First-principles data

LAK on r2SCAN geometries gives a Ga atom (bonded to 4 O; 2.77 Å from the defect) at an O vacancy holding one H (charge +1; as H on metal; the missing O was bonded to 1 In, 1 Ga and 1 Zn; nearest metals In at 1.7 Å, Ga at 2.1 Å, Zn at 2.2 Å, Zn at 2.8 Å and Ga at 3.0 Å) in a-InGaZnO4 obtained at a quenching rate of 3 K ps⁻¹ (remark: such values missed their lab check; a learned potential made the glass) a NQCC C_Q for Ga-71 of 29.9 MHz.